r²SCAN predicts that Mg3Cd in P63/mmc has a density of 3.62 g/cm3, a decomposition energy ΔE_d (compound minus competing phases) of -12 meV/atom, a cohesive energy of the solid of 1.64 eV per atom and a DOS at E_F of 0.28 per eV per atom. r²SCAN gives Heusler ScNi₂Al a density of 5.80 g/cm3, a decomposition energy ΔE_d (compound minus competing phases) of -5 meV/atom, a cohesive energy of the solid of 4.85 eV per atom and a DOS at E_F of 0.54 per eV per atom. r²SCAN predicts that Sr2YSbO6 in Fm-3m has a density of 5.58 g/cm3, a decomposition energy ΔE_d (compound minus competing phases) of 48 meV/atom and a cohesive energy of the solid of 5.63 eV per atom. r²SCAN gives tetragonal BaMoO₄ a density of 4.91 g/cm3, a decomposition energy ΔE_d (compound minus competing phases) of -116 meV/atom and a cohesive energy of the solid of 5.93 eV per atom. In the lab, it shows a density of 4.975 g/cm³ (scheelite). r²SCAN predicts that Cu1 Zn3 in P6₃/mmc has a density of 8.22 g/cm3, a decomposition energy ΔE_d (compound minus competing phases) of -3 meV/atom, a cohesive energy of the solid of 2.17 eV per atom and a DOS at E_F of 0.20 per eV per atom. r²SCAN gives AgMg2InS4 in Pmn21 a density of 3.51 g/cm3, a decomposition energy ΔE_d (compound minus competing phases) of 14 meV/atom and a cohesive energy of the solid of 3.68 eV per atom. r2SCAN+rVV10 gives Ba2 I1 Sb1 in R-3m a density of 4.81 g/cm3, a decomposition energy ΔE_d (compound minus competing phases) of -26 meV/atom and a cohesive energy of the solid of 3.85 eV per atom. r2SCAN+rVV10 predicts that K1 Li1 Te1 in P6₃/mmc has a density of 3.15 g/cm3, a decomposition energy ΔE_d (compound minus competing phases) of 42 meV/atom and a cohesive energy of the solid of 2.90 eV per atom. r2SCAN+D4 gives FeOCl-type HfNCl a density of 6.46 g/cm3 and a decomposition energy ΔE_d (compound minus competing phases) of 28 meV/atom. r²SCAN predicts that double perovskite LiLa₂NbO₆ has a density of 6.10 g/cm3, a decomposition energy ΔE_d (compound minus competing phases) of 5 meV/atom and a cohesive energy of the solid of 6.60 eV per atom. r²SCAN gives B1 Be1 Zr1 in P-6m2 a density of 5.23 g/cm3, a decomposition energy ΔE_d (compound minus competing phases) of 19 meV/atom, a cohesive energy of the solid of 5.86 eV per atom and a DOS at E_F of 0.35 per eV per atom. PBEsol predicts that F6 K2 Si1 in P-3m1 has a density of 3.00 g/cm3. Experimentally, F6 K2 Si1 (cubic, Fm-3m) has a density of 2.66 g/cm³. r²SCAN predicts that Ag1 Se2 Y1 in P3m1 has a density of 5.58 g/cm3, a decomposition energy ΔE_d (compound minus competing phases) of 19 meV/atom and a cohesive energy of the solid of 4.43 eV per atom. In the lab, Ag1 Se2 Y1 (orthorhombic, AgErSe2 type, P212121) shows a density of 5.79 g/cm³ (X-ray density). r²SCAN gives Ag1 Ba1 P1 in P6₃/mmc a density of 5.84 g/cm3, a decomposition energy ΔE_d (compound minus competing phases) of -64 meV/atom and a cohesive energy of the solid of 3.65 eV per atom. r²SCAN predicts that cubic ZnZrF₆ has a density of 3.44 g/cm3, a decomposition energy ΔE_d (compound minus competing phases) of 19 meV/atom and a cohesive energy of the solid of 5.04 eV per atom. r²SCAN predicts that Cu1 P2 Y1 Zn1 in P3m1 has a density of 5.25 g/cm3, a decomposition energy ΔE_d (compound minus competing phases) of -30 meV/atom and a cohesive energy of the solid of 4.17 eV per atom.